First-principles data

Task: estimate the transition-state theory on rev-vdW-DF2//r2SCAN+rVV10 result for tricarbonyl(2,3-dimethylbutadiene)ruthenium adsorbed on a full inhibitor layer of butanethiol (bound by BuSH → C4H9S* + ½ H2; 5.6 per nm²), less one molecule per cell, on clean (100) surface of TiN (10 Pa gas pressure, 1.78 nm² cell) (remark: not checked against measurements; its electronic state is in doubt; the reference layer relaxed to a lower form; with estimated vibrations).
Answer: log10(θ) at adsorption-desorption equilibrium for the intact molecule, 250 °C, reactions ignored -11.6

Q: What does transition-state theory on r2SCAN+rVV10 give for Mo(CO)6 adsorbed on a full inhibitor layer of pivalic acid (bound by tBuCOOH + OH* → C5H9O2* + H2O; 2.8 per nm²), less one molecule per cell, on a-SiO2 with a surface OH coverage of 4.1 per nm² (10 Pa gas pressure, 1.45 nm² cell) (remark: not checked against measurements; one patch of a glass that a learned potential made; the slab has a lower form; with estimated vibrations)?
A: The log10(θ) at adsorption-desorption equilibrium for the intact molecule, 250 °C, reactions ignored is -7.0.

Q: What does transition-state theory on optB88-vdW//r2SCAN+rVV10 give for dichlorobis(cyclopentadienyl)hafnium adsorbed on a full inhibitor layer of butanethiol (bound by BuSH → C4H9* + S* + ½ H2; 2.7 per nm²), less one molecule per cell, on bare W(110) (1.48 nm² cell, gas at 10 Pa) (remark: not checked against measurements; the inhibitors move aside, over an unknown barrier; with estimated vibrations)?
A: The log10(θ) at adsorption-desorption equilibrium for the intact molecule, 250 °C, reactions ignored is -3.2.

Task: estimate the transition-state theory on ωB97M-V//r2SCAN+rVV10 result for SiH3(NSi2H6) adsorbed on NH2/NH-terminated amorphous Si3N4 (4.3 NH2/nm², 4.3 NH/nm²) (10 Pa gas pressure, 1.16 nm² cell) (remark: not checked against measurements; one patch of a glass that a learned potential made; the slab has a lower form).
Answer: log10(θ) at adsorption-desorption equilibrium for the intact molecule, 250 °C, reactions ignored -6.6

Task: estimate the transition-state theory on HSE06-D3(BJ)//r2SCAN+rVV10 result for MoO2Br2 adsorbed on a full inhibitor layer of (dimethylamino)trimethylsilane (bound by SiMe3(NMe2) + H* → SiC3H9* + C2H7N; 2.7 per nm²), less one molecule per cell, on a-Al2O3 with a surface OH coverage of 7.2 per nm² (10 Pa gas pressure, 1.11 nm² cell) (remark: not checked against measurements; one patch of a glass that a learned potential made; the slab has a lower form; with estimated vibrations).
Answer: log10(θ) at adsorption-desorption equilibrium for the intact molecule, 400 °C, reactions ignored -1.3

Q: What does transition-state theory on r2SCAN+rVV10 give for (cyclopentadienyl)tris(dimethylamido)hafnium adsorbed on a full inhibitor layer of methanesulfonic acid (bound by MeSO3H → CH3SO3* + ½ H2; 5.4 per nm²), less one molecule per cell, on clean Cu(111) surface (10 Pa gas pressure, 1.48 nm² cell) (remark: not checked against measurements; the reference layer relaxed to a lower form; with estimated vibrations)?
A: The log10(θ) at adsorption-desorption equilibrium for the intact molecule, 250 °C, reactions ignored is -7.8.

Q: What does transition-state theory on r2SCAN+rVV10 give for Mo(CO)6 adsorbed on a full inhibitor layer of butanal (bound by butanal → C4H7O* + ½ H2; 5.9 per nm²) on clean Mo(110) surface (10 Pa gas pressure, 1.54 nm² cell) (remark: not checked against measurements; with estimated vibrations)?
A: The log10(θ) at adsorption-desorption equilibrium for the intact molecule, 250 °C, reactions ignored is -8.5.

Task: estimate the transition-state theory on optB88-vdW//r2SCAN+rVV10 result for bis(cyclopentadienyl)ruthenium adsorbed on a full inhibitor layer of trimethoxy(propyl)silane (bound by Si(nPr)(OMe)3 → SiC6H15O3* + ½ H2; 1.9 per nm²) on bare Ru(0001) (1.57 nm² cell, gas at 10 Pa) (remark: not checked against measurements; with estimated vibrations).
Answer: log10(θ) at adsorption-desorption equilibrium for the intact molecule, 250 °C, reactions ignored -4.9

Q: What does transition-state theory on rev-vdW-DF2//r2SCAN+rVV10 give for (benzene)(1,3-cyclohexadiene)ruthenium adsorbed on Cu2O(100) with a bridging OH density of 5.6 nm⁻², as a model of the native oxide on Cu (10 Pa gas pressure, 1.43 nm² cell) (remark: not checked against measurements)?
A: The log10(θ) at adsorption-desorption equilibrium for the intact molecule, 250 °C, reactions ignored is -7.3.

Q: What does transition-state theory on ωB97M-V//r2SCAN+rVV10 give for (cyclopentadienyl)tris(dimethylamido)hafnium adsorbed on a full inhibitor layer of acetic acid (bound by AcOH + OH* → C2H3O2* + H2O; 6.7 per nm²) on a-HfO2 with a surface OH coverage of 6.7 per nm² (10 Pa gas pressure, 1.19 nm² cell) (remark: not checked against measurements; one patch of a glass that a learned potential made; with estimated vibrations)?
A: The log10(θ) at adsorption-desorption equilibrium for the intact molecule, 250 °C, reactions ignored is -5.5.

Q: What does transition-state theory on optB88-vdW//r2SCAN+rVV10 give for tetrakis(dimethylamido)hafnium adsorbed on a full inhibitor layer of bis(dimethylamino)dimethylsilane (bound by SiMe2(NMe2)2 + H* → SiC4H12N* + C2H7N; 2.3 per nm²) on hydroxylated monoclinic ZrO2(-111), with 4.5 bridging OH per nm² (1.33 nm² cell, gas at 10 Pa) (remark: not checked against measurements; the reference layer relaxed to a lower form; with estimated vibrations)?
A: The log10(θ) at adsorption-desorption equilibrium for the intact molecule, 250 °C, reactions ignored is -8.8.